Simulation summary

Compound, Space group, System, Theory, Remark, Result
dissociation of SiH3Br* into SiH2Br* and H* on the Si-terminated HfSi(210) surface (lattice parameters b < c < a), -, -, optB88-vdW//rev-vdW-DF2, the same calculation in rev-vdW-DF2 missed its lab check; it probably has a faster way to split, reaction barrier measured from the adsorbed reactant 0.32 eV; transition-state energy referenced to the vapor-phase reactant -1.35 eV
reaction Pt(MeCp)(CH2)(CH3)2* → Pt(MeCp)(CH3)2* + CH2* on Si-terminated PtSi(011) (axes b < a < c), -, -, harmonic transition-state theory on RPBE//rev-vdW-DF2, -, log10(kf/s⁻¹) at 200 °C 6.4; log10(kf/s⁻¹) at 300 °C 7.6; log10(kf/s⁻¹) at 400 °C 8.4; log10 of the reverse reaction rate per site in s⁻¹ at unit coverages and 300 °C 5.2
amorphous ternary oxide containing gallium and zinc in a mole ratio of 1 to 2, -, "O atom (bonded to 1 Ga and 2 Zn; 2.83 Å from the defect) at interstitial H (charge -1; as H on metal; nearest metals Zn at 1.7 Å, Ga at 1.7 Å, Ga at 2.7 Å, Zn at 2.8 Å and Zn at 3.1 Å)", HSE06 on r2SCAN geometries, such values missed their lab check; a learned potential made the glass; usually not the lowest form at this charge, C_Q(¹⁷O) 4.19 MHz
the aqueous cleavage of the Si-Si bond of SiF3-Si(OH)3 (a cluster model of silicon) by OH⁻, -, "3 further explicit waters, etchant at 1 mol/L, associative path", ωB97M-V/SMD//B3LYP-D4, this method missed its lab check, "overall free-energy barrier ΔG‡ (25 °C, largest climb from the reactants or any earlier minimum) 88.3 kJ/mol; log10 of the pseudo-first-order Eyring rate constant per bond in s⁻¹ at 25 °C and 1 mol/L etchant -2.7"
reaction SiH* → H* + Si* on Si-terminated Mo3Si(110) precovered with 14.8 Si per nm², -, 1.35 nm² cell, harmonic transition-state theory on r2SCAN+rVV10//rev-vdW-DF2, the same calculation in rev-vdW-DF2 missed its lab check on clean surfaces' barriers; an adsorbed state may be short-lived; the layer has a lower arrangement that the search missed, log10(kf/s⁻¹) at 200 °C 4.8; log10(kf/s⁻¹) at 300 °C 6.3; log10(kf/s⁻¹) at 400 °C 7.4
amorphous In-Ga-Zn-O (In:Ga:Zn = 1:3:2), -, "O atom (bonded to 1 In, 1 Ga and 2 Zn; 3.79 Å from the defect) at interstitial H (charge +1; as a hydroxyl; nearest metals Ga at 2.4 Å, Ga at 2.5 Å, Ga at 2.5 Å, Zn at 2.6 Å and In at 3.1 Å)", HSE06 on r2SCAN geometries, such values missed their lab check; a learned potential made the glass, C_Q(¹⁷O) -1.87 MHz
Na_W in a-W36Si14N50, -, mean over sites, PBEsol on r2SCAN geometries, not checked against measurements; a learned potential made the glass; only 2 sites gave a value; sites were chosen for an easy hop of the host's atom, jump barrier into an adjacent tungsten vacancy 0.88 eV
rhodium, #225, "solute element In at the (111)-oriented free surface, unreconstructed, with the B step (close-packed, with a triangular microfacet), on the vicinal (332) surface with terraces 12.3 Å wide, one In per 8.0 Å of step", RPBE on rescaled PBEsol geometries, the same calculation in r2SCAN+rVV10 missed its lab check, "step binding energy (most stable step site vs. most stable terrace site, positive if the step is favored) 0.29 eV; shift in step-edge energy per unit length for terrace-to-step transfer of indium -36 meV/Å; log₁₀ of the step/terrace Boltzmann population ratio per site at 25 °C (lowest-energy site of each, dilute limit) 5.0; log₁₀ of the step/terrace Boltzmann population ratio per site at 200 °C (lowest-energy site of each, dilute limit) 3.1; log₁₀ of the step/terrace Boltzmann population ratio per site at 400 °C (lowest-energy site of each, dilute limit) 2.2"
amorphous ternary oxide containing gallium and zinc in a mole ratio of 5 to 1, -, "Ga atom (with a share of the trapped electrons; neighbours O at 1.86, 1.90 and 1.94 Å; nearest metal Ga at 2.48 Å; 3.92 Å from the defect) at interstitial H (charge -1; as a hydroxyl; nearest metals Ga at 2.4 Å, Ga at 2.5 Å, Ga at 2.5 Å, Ga at 2.7 Å and Ga at 2.9 Å)", LAK ΔSCF on r2SCAN geometries, "not checked against measurements; a learned potential made the glass; metals trap two of the electrons; includes a lasting rearrangement of the glass; without the cell's charged background, about 0.2 eV higher per unit of positive charge", core-electron binding energy shift ΔCEBE of Ga 2p from the Ga mean in the defect-free film -0.22 eV
"the aqueous conversion of [Cu(C5H10NO2S)(H2O)2] (tetrahedral, singlet, ligand bound by 1 amine N and 1 thioether S) to [Cu(C5H10NO2S)(H2O)] (seesaw, singlet, ligand bound by 1 amine N, 1 carboxyl O and 1 thioether S)", -, "balanced by liquid water; ligand, in any protonation state: L-methioninate", ωB97M-V/SMD//B3LYP-D4 with 12 explicit outer waters and a learned potential's vibrations, not checked against measurements; unsure by about 10 kJ/mol, ΔG°(25 °C) 5.0 kJ/mol
interstitial N2 in an amorphous In–Ga–Zn oxide with atomic ratio In:Ga:Zn = 1:2:1, -, mean over sites beside voids, r2SCAN + transition-state theory, a learned potential made the glass; not checked against measurements; a lower hop is often missed; one hop doesn't show how mobile it is, log10 of the lowest-energy-barrier N2 hop rate per second at 100 °C (charge 0) -15.3; log10 of the lowest-energy-barrier N2 hop rate per second at 250 °C (charge 0) -7.4; log10 of the lowest-energy-barrier N2 hop rate per second at 400 °C (charge 0) -3.0
the reaction N2H4* → NH2NH* + H* on Pt(111), -, -, harmonic transition-state theory on r2SCAN+rVV10//rev-vdW-DF2, the same calculation in rev-vdW-DF2 missed its lab check on barriers, log10(kf/s⁻¹) at 200 °C 5.5; log10(kf/s⁻¹) at 300 °C 6.6; log10(kf/s⁻¹) at 400 °C 7.4; log10 of the reverse reaction rate per site in s⁻¹ at unit coverages and 300 °C 4.4; log10 of the fraction of gas-phase collisions with the surface that lead to reaction at 300 °C 0.0
gaseous Co(CO)(NO)(py), -, name: carbonyl(nitrosyl)(pyridine)cobalt, ωB97M-V//ωB97X-D3(BJ), spin-contaminated, Co(3d) character of the hole left by vertical ionisation 90 %; Co(4s) character of the hole left by vertical ionisation 8 %; RMS radius of the vertically ionized orbital 0.9 angstrom
reaction of H3PO4 with AlCl2(H2O)–PH2 (model compound for AlP) that cleaves the Al–P linkage in aqueous solution, -, "3 further explicit waters, etchant at 1 mol/L, a path on which the metal first binds the new group", ωB97M-V/SMD//B3LYP-D4, this method missed its lab check; includes the metal's uptake of water; the metal may hold too few waters, "electronic energy ΔE of the prereaction complex referenced to the free reactants -57.7 kJ/mol; electronic energy of TS1 relative to separated reactants, H transfer -51.0 kJ/mol; electronic energy of the first intermediate relative to the separated reactants (with the bond whole and no new group other than water on the metal) -145.5 kJ/mol; ΔEel of INT2 vs. separated reactants (scissile bond intact, new non-aqua ligand on the metal) -119.2 kJ/mol; electronic energy of the third transition state (hydrogen transfer) with respect to the separated reactants -116.0 kJ/mol; electronic energy of the third intermediate relative to the separated reactants, with the bond whole and a new group other than water on the metal -172.0 kJ/mol"
displacement of 2 H2O from aqueous [Sn(C2O4)(H2O)2] by C2O4²⁻ to form [Sn(C2O4)2]²⁻, -, "ligand, in any protonation state: oxalate", ωB97M-V/C-PCM//B3LYP-D4 with no outer waters, the same calculation in ωB97M-V/SMD missed its lab check, log K for binding at 25 °C 19.1
a shorted capacitor of tetragonal (P4mm) PbZr0.5Ti0.5O3 (001) between Au(001) electrodes, -, "16 cation planes thick, ending in (Zr,Ti)O2 below and PbO above, ordered alloy, fcc Au strained to fit the film, abrupt single-domain model, polarized away from the top interface", TASK on r2SCAN+rVV10 geometries, the same calculation in HSE06 missed its lab check; sensitive to the k-mesh, Φn (P pointing away from the interface) 2.78 eV; Φn (P pointing toward the interface) 0.90 eV; hole injection barrier at the electrode from which the polarization points away 0.65 eV; hole Schottky barrier height with polarization pointing toward the interface 2.53 eV
the transition state of the gas-phase oxidative addition Rh(C2H4)(acac) + HF → RhH(C2H4)(acac)F, -, singlet path; acac: acetylacetonate, ωB97X-D3(BJ), -, abs(ν_imag) 1060 cm-1; Σq_Hirshfeld (atoms of reactant 1) 0.21 e
wurtzite gallium nitride, #186, "Mg-F pair (Mg_Ga–F_N), in its lowest form at each charge", HSE06, not checked against measurements, "defect relaxation volume in charge state +1 at EF = E_VBM 7.3 Å^3; trace of the relaxation volume tensor for q = +1, EF at the CBM 13.4 Å^3; sensitivity of the defect formation energy to biaxial tensile strain in the (001) plane, charge state +1, electron chemical potential at the VBM -171 meV/%; lowest slope of formation energy vs. tensile strain among defect orientations, uniaxial stress along [100], charge +1, Fermi level at the valence band maximum -68 meV/%; maximum strain derivative of the defect formation energy over orientations, uniaxial tension along [100], charge state +1, Fermi level at the VBM -53 meV/%"
silicon carbide, #186, "Si knock-on, 4H polytype, on one of the polytype's inequivalent sites, bonded to 4 C, 192-atom cell at 0 K, kicked about 3° off [11-20], 37° from pointing at a bonded neighbour, on a line that passes 0.2 Å from the Si atom 3.1 Å ahead, one trajectory after a recoil of 56.3 eV", r2SCAN, not checked against measurements, max. PE over trajectory frames (perfect lattice taken as zero) 44.66 eV
monoclinic zirconia, -, "Ti-F pair (Ti_Zr–F_O), charge -1, spin 1, on the O site with 3 Zr at a mean 2.09 Å, about C1 symmetry, nucleus: O with 3 Zr at 2.12 to 2.18 Å and 1 Ti at 2.27 Å, 2.27 Å from the atom with the most spin", HSE06, "the sign means little, as η is near 1", ¹⁷O quadrupole coupling constant 0.69 MHz; asymmetry of the EFG tensor 0.95
"Pca2₁ HfO2 with 6.25% Lu on cation sites, compensated by vacancies on 1.56% of O sites", -, "clamped to the polar phase's (111) plane at -2% biaxial strain, in its own lowest orientation, one quasi-random Hf30Lu2O63 cell", r2SCAN+rVV10, -, "volume per cation 32.65 Å^3; (σxx + σyy)/2 with z along the plane normal, tensile positive -8.2 GPa"
"Mg_4 on clean NiSi(010) (space group Pnma, b shortest)", -, "lowest form found, unreacted with the surface", r2SCAN+rVV10, "this method missed its lab check; a larger cell may hold a lower, longer shape; the thin slab distorts; the surface is metastable, as it has a lower form", "binding energy per atom relative to isolated adatoms (positive = bound) -0.17 eV; binding energy of one atom to the rest of the adsorbed cluster, relative to an isolated adatom (positive if bound) -0.62 eV; energy per atom relative to the bulk metal -0.70 eV; Eb = (E_slab + n E_atom − E_cluster/slab)/n 2.52 eV; dissociation energy into adsorbed 2-atom and 2-atom clusters -0.58 eV"
the gas-phase dissociative ionization e⁻ + Si(NMe2)3(OH) → Si(NMe2)2(OH) + NMe2⁺ (rearranged) + 2 e⁻, -, -, PBE0-D3(BJ)//ωB97X-D3(BJ), not checked against measurements, 0 K thermochemical limit for the reaction 9.92 eV
argutite (germanium dioxide), -, "Zn incorporated on the Ge sublattice (Zn_Ge), charge +1, spin 3/2, about C2h symmetry, nucleus: O with 2 Ge at 1.86 Å and 1 Zn at 1.95 Å, 2.84 Å from the atom with the most spin, mean of 2 alike", HSE06, -, ¹⁷O A_iso -12.9 MHz; ¹⁷O anisotropic hfi parameter (A∥ − a)/2 -7.62 MHz; ¹⁷O quadrupole coupling constant 8.51 MHz; asymmetry of the EFG tensor 0.16; local spin population from Voronoi analysis 0.149 electrons; spin-up minus spin-down s occupation in the atom's PAW sphere 0.006 electrons